Sr3Pt2O6 (C2/c), at 300 K | r2SCAN meta-GGA | lattice thermal conductivity: 4.7 W/(m K) | isotopically pure lattice thermal conductivity: 4.7 W/(m K) | lattice thermal conductivity in 100 nm grains: 3.5 W/(m K) | lattice thermal diffusivity: 2.0 mm²/s | isochoric heat capacity: 2.35 MJ/(m³ K) | heat capacity weighted anharmonic linewidth percent of frequency: 1.5
double perovskite Sr2CaTeO6, T/K = 600 | r2SCAN meta-GGA | lattice thermal conductivity: 1.5 W/(m K) | isotopically pure lattice thermal conductivity: 1.5 W/(m K) | lattice thermal conductivity in 100 nm grains: 1.3 W/(m K) | lattice thermal diffusivity: 0.54 mm²/s | isochoric heat capacity: 2.78 MJ/(m³ K) | heat capacity weighted anharmonic linewidth percent of frequency: 5.8
ZnAlSbTe (No. 160), T/K = 600 | r²SCAN+rVV10 | lattice thermal conductivity (a): 7.2 W/(m K) | lattice thermal conductivity (b): 7.2 W/(m K) | lattice thermal conductivity (c): 6.7 W/(m K)
K2CuVS4 (No. 70), T/K = 300 | r²SCAN+rVV10 | lattice thermal conductivity: 1.2 W/(m K) | isotopically pure lattice thermal conductivity: 1.2 W/(m K) | lattice thermal conductivity in 100 nm grains: 1.0 W/(m K) | lattice thermal diffusivity: 0.78 mm²/s | isochoric heat capacity: 1.56 MJ/(m³ K) | heat capacity weighted anharmonic linewidth percent of frequency: 3.4
Nb2O5 (P212121), at 300 K | r2SCAN meta-GGA | lattice thermal conductivity (a): 3.3 W/(m K) | lattice thermal conductivity (b): 2.1 W/(m K) | lattice thermal conductivity (c): 2.9 W/(m K); vs observed: Nb2O5 (amorphous): thermal conductivity 1.1 W/(m K) (film, 298 K, after heating to 500 C, picosecond thermoreflectance), thermal conductivity 1 W/(m K) (film, 298 K, before heating, picosecond thermoreflectance)
Ba2Y2O5 (No. 12), T/K = 600 | r2SCAN meta-GGA | lattice thermal conductivity: 2.5 W/(m K) | isotopically pure lattice thermal conductivity: 2.5 W/(m K) | lattice thermal conductivity in 100 nm grains: 2.0 W/(m K) | lattice thermal diffusivity: 1.1 mm²/s | isochoric heat capacity: 2.29 MJ/(m³ K) | heat capacity weighted anharmonic linewidth percent of frequency: 6.8
LiNbO3-type FeScO3, T/K = 300 | r²SCAN+U | lattice thermal conductivity (a): 12 W/(m K) | lattice thermal conductivity (b): 12 W/(m K) | lattice thermal conductivity (c): 12 W/(m K)
CaSnWO6 (No. 163), T/K = 600 | r2SCAN meta-GGA | lattice thermal conductivity: 2.6 W/(m K) | isotopically pure lattice thermal conductivity: 2.6 W/(m K) | lattice thermal conductivity in 100 nm grains: 2.2 W/(m K) | lattice thermal diffusivity: 0.91 mm²/s | isochoric heat capacity: 2.86 MJ/(m³ K) | heat capacity weighted anharmonic linewidth percent of frequency: 4.9
Na6MnS4 (P63mc), at 300 K | r2SCAN meta-GGA | lattice thermal conductivity: 1.5 W/(m K) | isotopically pure lattice thermal conductivity: 1.5 W/(m K) | lattice thermal conductivity in 100 nm grains: 1.2 W/(m K) | lattice thermal diffusivity: 0.82 mm²/s | isochoric heat capacity: 1.78 MJ/(m³ K) | heat capacity weighted anharmonic linewidth percent of frequency: 3.7
samarium metaborate (SmB3O6) (No. 15), T/K = 300 | r2SCAN meta-GGA | lattice thermal conductivity: 4.9 W/(m K) | isotopically pure lattice thermal conductivity: 5.0 W/(m K) | lattice thermal conductivity in 100 nm grains: 4.1 W/(m K) | lattice thermal diffusivity: 2.1 mm²/s | isochoric heat capacity: 2.37 MJ/(m³ K) | heat capacity weighted anharmonic linewidth percent of frequency: 1.8
CrSe2 (P63/mmc), at 600 K | r²SCAN+rVV10 | lattice thermal conductivity (a): 20 W/(m K) | lattice thermal conductivity (b): 20 W/(m K) | lattice thermal conductivity (c): 1.5 W/(m K)
CoPdTeO6 (No. 163), T/K = 600 | r²SCAN+U | lattice thermal conductivity: 6.4 W/(m K) | isotopically pure lattice thermal conductivity: 6.4 W/(m K) | lattice thermal conductivity in 100 nm grains: 4.7 W/(m K) | lattice thermal diffusivity: 1.9 mm²/s | isochoric heat capacity: 3.40 MJ/(m³ K) | heat capacity weighted anharmonic linewidth percent of frequency: 1.7
Ba2GaTaO6 (No. 225), T/K = 300 | r2SCAN meta-GGA | lattice thermal conductivity: 7.9 W/(m K) | isotopically pure lattice thermal conductivity: 7.9 W/(m K) | lattice thermal conductivity in 100 nm grains: 5.6 W/(m K) | lattice thermal diffusivity: 3.1 mm²/s | isochoric heat capacity: 2.57 MJ/(m³ K) | heat capacity weighted anharmonic linewidth percent of frequency: 2.0
Al2Si4O10(O2) (No. 2), T/K = 600 | r²SCAN+rVV10 | lattice thermal conductivity: 9.0 W/(m K) | isotopically pure lattice thermal conductivity: 9.0 W/(m K) | lattice thermal conductivity in 100 nm grains: 7.4 W/(m K) | lattice thermal diffusivity: 3.1 mm²/s | isochoric heat capacity: 2.93 MJ/(m³ K) | heat capacity weighted anharmonic linewidth percent of frequency: 2.4
Ba4Ta2WO12 (No. 160), T/K = 300 | r2SCAN meta-GGA | lattice thermal conductivity: 3.0 W/(m K) | isotopically pure lattice thermal conductivity: 3.0 W/(m K) | lattice thermal conductivity in 100 nm grains: 2.4 W/(m K) | lattice thermal diffusivity: 1.3 mm²/s | isochoric heat capacity: 2.33 MJ/(m³ K) | heat capacity weighted anharmonic linewidth percent of frequency: 2.4
α-beryllium iodide (No. 72), T/K = 300 | r²SCAN+rVV10 | lattice thermal conductivity (a): 0.52 W/(m K) | lattice thermal conductivity (b): 0.52 W/(m K) | lattice thermal conductivity (c): 3.4 W/(m K)